With r2SCAN+rVV10, we obtain for a surface O atom (bonded to Ti; accepting an H bond from N, accepting an H bond from O; 0.3 Å below the adsorbate-free surface's top heavy atom) beside reacted Zr(NMe2)4 (turned into C8H26N4Zr (with H2 from the slab, on O)) on hydroxylated (001) face of anatase-phase TiO₂ bearing 4.7 terminal OH groups per square nanometer (adsorbate coverage of 0.78 per nm²) (remark: the real surface's full reconstruction is left out; other products may be lower) an oxygen–titanium bond length of 1.69 Å, a r(H···A) as hydrogen-bond acceptor from O–H of 1.42 Å and a r(H···A) as hydrogen-bond acceptor from N–H of 1.82 Å.